Within r2SCAN+rVV10, O$_{2}$ on clean diamond(100) with an (2×1) reconstruction of unbuckled dimers (coverage 0.99 × 10¹⁴ cm⁻², molecular state) (remark: at best metastable, as a reacted form is lower in r2SCAN+rVV10) is found to have a deformation energy of the surface of 0.22 eV, an E$_{def}$(adsorbate) of 1.81 eV, an interaction term of the adsorption energy, with adsorbate and surface in their deformed geometries of -4.68 eV, an adsorption energy contribution from nonlocal vdW correlation of -0.17 eV, a change in zero-point vibrational energy on adsorption of 0.10 eV and a highest harmonic vibrational frequency of the adsorbate of 1141 cm-1.